| compound | case | theory | result |
|---|---|---|---|
| second intermediate in the aqueous cleavage of the Ge-Ge bond of GeH2(GeH3)-GeH3 (a cluster model of germanium) by OH⁻ | no further explicit waters, etchant at 1 mol/L, associative path; at this point: with the bond broken and a new group on the center | B3LYP-D4/C-PCM | Ge-Ge distance (bond to the leaving group) 4.228 Å; Ge-O distance (new bond) 1.827 Å; angle between the new bond and the bond to the leaving group 51 degrees |
| first transition state in the aqueous cleavage of the Ge-Ge bond of GeH(GeH3)2-GeH3 (a cluster model of germanium) by HF with H3O⁺ | 3 further explicit waters, etchant at 1 mol/L, its parts already together, dissociative path; at this point: Ge-Ge breaks and 2 H transfers | B3LYP-D4/C-PCM | Ge-Ge distance (bond to the leaving group) 2.717 Å; magnitude of the imaginary frequency 1122 cm-1 |
| second intermediate in the aqueous cleavage of the Ge-Ge bond of Ge(GeH3)(OH)2-GeH3 (a cluster model of germanium) by OH⁻ | 2 further explicit waters, etchant at 1 mol/L, associative path; at this point: with the bond broken and a new group on the center | B3LYP-D4/C-PCM | Ge-Ge distance (bond to the leaving group) 4.116 Å |